Formula  Space group  Case  Theory  Remark  Result
SnPb4S2Te3  I4mm  +1.6% biaxial strain in the (001) plane, other dimensions held  GGA-PBEsol  -  energy relative to the unstrained cell 5.885 meV/atom; mean in-plane stress, positive in tension 1.917 GPa
Nb5CuAl4  P4/mmm  +1.6% biaxial strain in the (110) plane  PET-OMat-S (machine-learned potential)  -  energy relative to the unstrained cell 1.313 meV/atom; mean in-plane stress, positive in tension 0.907 GPa
TaW4Cr4  I4/mmm  +2% biaxial strain in the (001) plane  MACE-MPA-0 (machine-learned potential)  -  energy relative to the unstrained cell 17.49 meV/atom; mean in-plane stress, positive in tension 9.414 GPa
monoclinic disilver carbonate  -  +1.5% uniaxial strain along [100]  r²SCAN  -  energy relative to the unstrained cell 0.157 meV/atom; uniaxial stress, positive in tension 0.496 GPa
Ta2B  I4/mcm  +4.5% biaxial strain in the (001) plane, other dimensions held  PET-OMAD-S (machine-learned potential)  -  energy relative to the unstrained cell 84.68 meV/atom; mean in-plane stress, positive in tension 20.80 GPa
Ti2V2C3  R3m  +2% biaxial strain in the (0001) plane  GFN1-xTB (tight binding)  -  energy relative to the unstrained cell 8.877 meV/atom; mean in-plane stress, positive in tension 5.389 GPa
In3Ga4P3Sb4  R3m  +0.75% uniaxial strain along [0001]  PET-MAD-S 1.6 (machine-learned potential)  -  energy relative to the unstrained cell 0.474 meV/atom; uniaxial stress, positive in tension 0.734 GPa
CoCuAuNi2  P4mm  -0.8% biaxial strain in the (001) plane  EAM (force field)  -  energy relative to the unstrained cell 0.494 meV/atom; mean in-plane stress, positive in tension -0.833 GPa
Zn3CuS4  P-43m  +3% uniaxial strain along [111], other dimensions held  SevenNet-0 (machine-learned potential)  -  energy relative to the unstrained cell 6.805 meV/atom; uniaxial stress, positive in tension 3.596 GPa
Pt3AgCu4  Pmm2  -3% uniaxial strain along [010]  GGA-PBEsol  doubtful  energy relative to the unstrained cell 2.456 meV/atom
In5GaAs2Sb4  Cm  -0.5% biaxial strain in the (010) plane  r²SCAN  -  energy relative to the unstrained cell 0.498 meV/atom; mean in-plane stress, positive in tension -0.459 GPa
Hf2ZrSn2Se10  P-3m1  +1% biaxial strain in the (0001) plane  r2SCAN+D3(BJ)  -  energy relative to the unstrained cell 2.136 meV/atom; mean in-plane stress, positive in tension 1.357 GPa